{"formula": "Si–O bond cleavage by aqueous F⁻ in the low-k organosilicate cluster model Si(CH3)2(OH)-OSiH3", "case": "with 3 extra explicit water molecules and 1 M etchant, via an associative route", "xc": "r2SCAN-D4/SMD//B3LYP-D4", "remark": "this method missed its lab check", "Gibbs free energy of the reactant complex relative to the separated reactants at 25 °C [kJ/mol]": 20.9, "relative Gibbs energy of TS1 (Si-F formation, 25 °C, separated reactants taken as zero) [kJ/mol]": 66.0, "Gibbs free energy change for forming the intermediate adduct from the separated reactants at 25 °C [kJ/mol]": 61.4, "Gibbs free energy of TS2 (Si–O bond cleavage) relative to the separated reactants at 25 °C [kJ/mol]": 73.0, "ΔG(separated reactants → product complex) at 25 °C [kJ/mol]": 26.8}
{"formula": "amorphous Al2O3 with 7.2 OH per nm²", "case": "reaction O-H* + InMe3 → O-InMe2* + CH4 (InMe3 = trimethylindium), 1.11 nm² cell, gas at 10 Pa", "xc": "transition-state theory on r2SCAN+rVV10", "remark": "this method missed its lab check on sticking probabilities; includes a surface proton's move; one patch of a glass that a learned potential made; the slab has a lower form; with estimated vibrations", "activation energy for reaction out of the adsorbed state from the Arrhenius equation at 250 °C [eV]": 0.27, "log10 of the prefactor of the reaction from the adsorbed state in s⁻¹ at 250 °C": 13.0, "decadic logarithm of the rate coefficient in s⁻¹ for reaction out of the adsorbed state at 250 °C": 10.4}
{"formula": "gas-phase dissociative ionization e⁻ + SnH2(NMe3) → SnH(NMe3)⁺ + H + 2 e⁻", "xc": "r2SCAN-D4//ωB97X-D3(BJ)", "remark": "not checked against measurements", "0 K thermochemical threshold energy [eV]": 8.66}
{"formula": "hydroxylated (001) surface of monoclinic HfO2 with 7.6 bridging OH groups per nm²", "case": "surface O atom (bonded to H and 2 Hf; accepting an H bond from O, donating an H bond to O; 0.2 Å below the adsorbate-free surface's top heavy atom) beside reacted acetic acid (split into C2H3O2 (on Hf) and H (on O)), adsorbate coverage of 0.95 per nm²", "xc": "HSE06 ΔSCF on r2SCAN+rVV10 geometries", "remark": "its lab check passed, but had no case like this; other products may be lower", "O 1s BE (vs. E_vac of the adsorbate-free surface, one-point calibration to experiment) [eV]": 536.45, "ΔEB(O 1s) relative to the substrate line [eV]": 1.14}